Simulation summary

PtNi<sub>7</sub> [P-6m2] was studied in r2SCAN, where its density of electronic states g(E) within roughly 0.2 eV on either side of the Fermi level equals 1.417 states/eV per atom, its degree of spin polarisation around E<sub>F</sub> equals -78.94 %, its max. atomic spin moment m<sub>s</sub> equals 0.816 μB and its orbital magnetic moment of the most magnetic element equals 0.048 μB. Within r2SCAN, Cu<sub>2</sub>Co<sub>3</sub>PtAl<sub>2</sub> [Pmmm] (in the unit cell of Ir<sub>2</sub>Co<sub>3</sub>PtAl<sub>2</sub>) is found to have a density of electronic states g(E) within roughly 0.2 eV on either side of the Fermi level of 0.600 states/eV per atom, a degree of spin polarisation around E<sub>F</sub> of -44.12 % and a max. atomic spin moment m<sub>s</sub> of 1.775 μB. Within rev-vdW-DF2, Sc<sub>2</sub>GeAt<sub>2</sub> [R-3m] (biaxially strained by -1% in the (0001) plane) is found to have a density of electronic states g(E) within roughly 0.2 eV on either side of the Fermi level of 0.191 states/eV per atom, a total energy per atom referenced to zero strain of 1.889 meV per atom and a mean in-plane stress (negative in compression) of -0.923 GPa. Within PBEsol, HfPdNiGa [F-43m] is found to have a density of electronic states g(E) within roughly 0.2 eV on either side of the Fermi level of 0.641 states/eV per atom and a mean Fermi velocity ⟨v<sub>F</sub>⟩ of 3.995 10⁵ m/s. Within BEEF-vdW, Ba<sub>3</sub>SiAlSn<sub>2</sub> [Imm2] is found to have a density of electronic states g(E) within roughly 0.2 eV on either side of the Fermi level of 0.523 states/eV per atom. Within optB88-vdW, MnTe3 [P21/m] is found to have a density of electronic states g(E) within roughly 0.2 eV on either side of the Fermi level of 0.515 states/eV per atom, a degree of spin polarisation around E<sub>F</sub> of 27.92 % and a max. atomic spin moment m<sub>s</sub> of 2.850 μB. zirconium monosulfide [F-43m] was studied in MS0, where its density of electronic states g(E) within roughly 0.2 eV on either side of the Fermi level equals 1.085 states/eV per atom, its mean Fermi velocity ⟨v<sub>F</sub>⟩ equals 3.644 10⁵ m/s and its relative total energy (P4/nmm phase taken as zero) equals 527.4 meV per atom. Sr<sub>2</sub>FeTaO<sub>6</sub> [P4/mmm] was studied in mBEEF, where its density of electronic states g(E) within roughly 0.2 eV on either side of the Fermi level equals 0.146 states/eV per atom and its degree of spin polarisation around E<sub>F</sub> equals -69.89 %. ZnInBiTe [R3m] was studied in PBEsol+D3, where its density of electronic states g(E) within roughly 0.2 eV on either side of the Fermi level equals 0.040 states/eV per atom. Within HSE06, Ti2Fe3Al [P4/mmm] is found to have a density of electronic states g(E) within roughly 0.2 eV on either side of the Fermi level of 0.355 states/eV per atom. In5Sn2 [C2/m] (+1.5% uniaxial strain along [100], other dimensions held) was studied in r2SCAN (remark: doubtful), where its density of electronic states g(E) within roughly 0.2 eV on either side of the Fermi level equals 0.442 states/eV per atom. Within PBEsol, BaMoH6 [R-3m] is found to have a density of electronic states g(E) within roughly 0.2 eV on either side of the Fermi level of 0.193 states/eV per atom, a degree of spin polarisation around E<sub>F</sub> of -8.90 % and a max. atomic spin moment m<sub>s</sub> of 1.983 μB. L12 VCo<sub>3</sub> (biaxially strained by +1.6% in the (001) plane) was studied in PBEsol, where its density of electronic states g(E) within roughly 0.2 eV on either side of the Fermi level equals 0.867 states/eV per atom, its mean Fermi velocity ⟨v<sub>F</sub>⟩ equals 2.734 10⁵ m/s, its total energy per atom referenced to zero strain equals 7.396 meV per atom and its mean in-plane stress (negative in compression) equals 6.807 GPa. Within MS-PBEl, CSi<sub>4</sub> [Imm2] (remark: doubtful: the k-mesh, or the interpolation on it, may be too coarse) is found to have a density of electronic states g(E) within roughly 0.2 eV on either side of the Fermi level of 0.041 states/eV per atom. Sc<sub>4</sub>Bi<sub>3</sub>Te [Cmmm] was studied in TM, where its density of electronic states g(E) within roughly 0.2 eV on either side of the Fermi level equals 0.344 states/eV per atom. Within PBEsol, NiMo<sub>2</sub>Si<sub>2</sub> [C2/m] is found to have a density of electronic states g(E) within roughly 0.2 eV on either side of the Fermi level of 0.528 states/eV per atom.